BiSc3(BO3)4 (space group R32)
functional: r²SCAN
density: 4.37 g/cm³
energy above competing phases: 0 meV/atom
cohesive energy: 6.61 eV/atom

m-HfO₂
functional: PBE0
calculated band gap: 6.48 eV
observed: band gap = 5.7 eV (monoclinic)